clean C54-TiSi2(001), reaction C6H9* + H2 → hexyne + H* at a full inhibitor layer of 3-hexyne (bound by hexyne → C6H9* + H*; 2.6 per nm²), 1.57 nm² surface unit cell, gas-phase pressure of 10 Pa | transition-state theory on optB88-vdW//r2SCAN+rVV10 (remark: r2SCAN+rVV10 missed its lab check on layers' densities and losses; the slab has a lower form) | Arrhenius activation energy of the reaction from the adsorbed state (250 °C) 0.67 eV | log10 of the rate constant of the reaction from the adsorbed state in s⁻¹ (250 °C) 6.1 | log10 of the reaction probability per collision (250 °C) -14.2
pristine TiN(100), reaction MoO2Cl2 → MoO2Cl2* (between the inhibitors) at a full inhibitor layer of butylsilane (bound by SiH3(nBu) → SiC4H11* + ½ H2; 5.6 per nm²), 1.78 nm² surface unit cell, gas-phase pressure of 10 Pa | transition-state theory on optB88-vdW//r2SCAN+rVV10 (remark: not checked against measurements; from a constrained structure, not a true saddle; the reference layer relaxed to a lower form; the top may be a constrained point on the way into the layer; with estimated vibrations) | Arrhenius activation energy of the reaction from the adsorbed state (400 °C) 3.14 eV | log10 of the rate constant of the reaction from the adsorbed state in s⁻¹ (400 °C) -11.3 | log10 of the reverse rate constant in s⁻¹ (400 °C) -32.4 | log10 of the reaction probability per collision (400 °C) -26.0
hydroxylated rutile SnO2(110), with 4.7 terminal OH and 4.7 bridging OH per nm², reaction O-H* + HfCl4 → O-HfCl3* + HCl, 1.29 nm² cell, gas at 10 Pa | transition-state theory on rev-vdW-DF2//r2SCAN+rVV10 (remark: this method missed its lab check on sticking probabilities; sensitive to the slab's thickness) | Arrhenius activation energy of the reaction from the adsorbed state (250 °C) 0.67 eV | log10 of the rate constant of the reaction from the adsorbed state in s⁻¹ (250 °C) 5.5 | log10 of the reverse rate constant in s⁻¹ (250 °C) 10.0 | log10 of the reaction probability per collision (250 °C) 0.0
uncovered cubic TaN(100) in a distorted form, reaction Hf(NMe2)4 → C8H23HfN4* + H* (by C-H scission, on the surface's metal atoms; Hf(NMe2)4 = tetrakis(dimethylamido)hafnium) at a full inhibitor layer of aniline (bound by aniline → C6H6N* + ½ H2; 3.9 per nm²), less one molecule per cell,, 1.54 nm² surface unit cell, gas-phase pressure of 10 Pa | transition-state theory on rev-vdW-DF2//r2SCAN+rVV10 (remark: not checked against measurements; from a constrained structure, not a true saddle; its electronic state is in doubt; the ideal slab's distortion is peculiar to this cell; with estimated vibrations) | Arrhenius activation energy of the reaction from the adsorbed state (250 °C) 1.20 eV | log10 of the rate constant of the reaction from the adsorbed state in s⁻¹ (250 °C) -5.0 | log10 of the reverse rate constant in s⁻¹ (250 °C) -6.7 | log10 of the reaction probability per collision (250 °C) -17.2
bare noncrystalline HfO2, reaction Ru(tmm)(CO)3 → Ru(tmm)(CO)2* + CO (Ru(tmm)(CO)3 = tricarbonyl(trimethylenemethane)ruthenium) at a full inhibitor layer of (dimethylamino)trimethylsilane (bound by SiMe3(NMe2) → SiC3H9* + C2H6N*; 0.8 per nm²), 1.19 nm² surface unit cell, gas-phase pressure of 10 Pa | transition-state theory on HSE06-D3(BJ)//r2SCAN+rVV10 (remark: not checked against measurements; one patch of a glass that a learned potential made; with estimated vibrations) | Arrhenius activation energy of the reaction from the adsorbed state (250 °C) 1.79 eV | log10 of the rate constant of the reaction from the adsorbed state in s⁻¹ (250 °C) -4.2 | log10 of the reverse rate constant in s⁻¹ (250 °C) 7.5 | log10 of the reaction probability per collision (250 °C) -11.7
amorphous Si3N4 functionalized with fluorine at 4.3 atoms/nm² and NH at 4.3 groups/nm², reaction N-H* + Hf(NEtMe)4 → N-Hf(NEtMe)3* + HNEtMe (Hf(NEtMe)4 = tetrakis(ethylmethylamido)hafnium), 1.16 nm² surface unit cell, gas-phase pressure of 10 Pa | transition-state theory on ωB97M-V//r2SCAN+rVV10 (remark: r2SCAN+rVV10 missed its lab check on sticking probabilities; crowded by its periodic images; its edge-sharing tetrahedra may be unusually reactive; one patch of a glass that a learned potential made; the slab has a lower form; with estimated vibrations) | Arrhenius activation energy of the reaction from the adsorbed state (250 °C) 0.71 eV | log10 of the rate constant of the reaction from the adsorbed state in s⁻¹ (250 °C) 6.7 | log10 of the reverse rate constant in s⁻¹ (250 °C) 2.2 | log10 of the reaction probability per collision (250 °C) -1.9
hydroxylated hexagonal La2O3(0001) (10.0 OH/nm²), reaction [C6H6N]* + MoCl5 → Cl* + [C6H6N]MoCl4 at a full inhibitor layer of aniline (bound by aniline + OH* → C6H6N* + H2O; 3.3 per nm²), 1.20 nm² surface unit cell, gas-phase pressure of 10 Pa | transition-state theory on rev-vdW-DF2//r2SCAN+rVV10 (remark: not checked against measurements; from a constrained structure, not a true saddle; the adsorbed precursor is ionized, so this holds only at about one per cell; the constraint may raise the top; the slab has a lower form; the surface has many forms, and lower ones may exist; with estimated vibrations) | Arrhenius activation energy of the reaction from the adsorbed state (400 °C) 0.34 eV | log10 of the rate constant of the reaction from the adsorbed state in s⁻¹ (400 °C) 8.6
Si(110), with one H on each top Si atom, reaction Ge2H6 → GeH2(GeH3)* + H* (opening one of the surface's Si-Si bonds), 1.25 nm² cell, gas at 10 Pa | transition-state theory on r2SCAN+rVV10 (remark: this method missed its lab check on sticking probabilities; a higher saddle may lie on the way; other bonds change too) | Arrhenius activation energy of the reaction from the adsorbed state (250 °C) 2.33 eV | log10 of the prefactor of the reaction from the adsorbed state in s⁻¹ (250 °C) 12.0 | log10 of the rate constant of the reaction from the adsorbed state in s⁻¹ (250 °C) -10.4 | log10 of the reverse rate constant in s⁻¹ (250 °C) -1.0 | log10 of the forward rate per site in s⁻¹, ignoring the reverse reaction (250 °C) -20.3
wurtzite CoO(0001) with 5.7 bridging OH per nm² (a model of native cobalt oxide), reaction O-H* + MoO2Cl2 → O-MoO2Cl* + HCl at a full inhibitor layer of 3-hexyne (bound by hexyne + H* → C6H11*; 2.8 per nm²), 1.40 nm² surface unit cell, gas-phase pressure of 10 Pa | transition-state theory on rev-vdW-DF2//r2SCAN+rVV10 (remark: not checked against measurements; a higher saddle may lie on the way; an unconfirmed saddle; this method nearly closes the oxide's gap; with estimated vibrations) | Arrhenius activation energy of the reaction from the adsorbed state (400 °C) 1.25 eV | log10 of the rate constant of the reaction from the adsorbed state in s⁻¹ (400 °C) 2.6 | log10 of the reaction probability per collision (400 °C) -11.3
bare (0001) face of cobalt, reaction RuCp2 → C10H9Ru* + H* (by C-H scission; RuCp2 = bis(cyclopentadienyl)ruthenium), 0.84 nm² surface unit cell, gas-phase pressure of 10 Pa | transition-state theory on rev-vdW-DF2//r2SCAN+rVV10 (remark: this method missed its lab check on sticking probabilities; a higher saddle may lie on the way; crowded by its periodic images; the adsorbed molecule has a nearly broken bond; with estimated vibrations) | Arrhenius activation energy of the reaction from the adsorbed state (250 °C) 0.53 eV | log10 of the rate constant of the reaction from the adsorbed state in s⁻¹ (250 °C) 6.5
bare (111) face of copper, reaction HfCp(NMe2)3 → C11H22HfN3* + H* (by C-H scission; HfCp(NMe2)3 = (cyclopentadienyl)tris(dimethylamido)hafnium) at a full inhibitor layer of butanoic acid (bound by nPrCOOH → C4H7O2* + ½ H2; 6.1 per nm²), less one molecule per cell,, 1.48 nm² surface unit cell, gas-phase pressure of 10 Pa | transition-state theory on r2SCAN+rVV10 (remark: not checked against measurements; a higher saddle may lie on the way; an unconfirmed saddle; the inhibitors move aside, over an unknown barrier; with estimated vibrations) | Arrhenius activation energy of the reaction from the adsorbed state (250 °C) 2.55 eV | log10 of the prefactor of the reaction from the adsorbed state in s⁻¹ (250 °C) 12.7 | log10 of the rate constant of the reaction from the adsorbed state in s⁻¹ (250 °C) -11.8 | log10 of the reaction probability per collision (250 °C) -26.2
bare (110) face of molybdenum, reaction [C8H17O3P]H* + MoCl5 → [C8H17O3P]MoCl4* + HCl at a full inhibitor layer of octylphosphonic acid (bound by OctPO3H2 → PC8H18O3* + ½ H2; 5.9 per nm²), less one molecule per cell,, 1.54 nm² surface unit cell, gas-phase pressure of 10 Pa | transition-state theory on optB88-vdW//r2SCAN+rVV10 (remark: not checked against measurements; a higher saddle may lie on the way; each molecule is taken to wait as the bound ion; from a constrained structure, not a true saddle; the adsorbed precursor is ionized, so this holds only at about one per cell; the reference layer relaxed to a lower form; with estimated vibrations) | Arrhenius activation energy of the reaction from the adsorbed state (400 °C) 1.71 eV | log10 of the rate constant of the reaction from the adsorbed state in s⁻¹ (400 °C) -0.8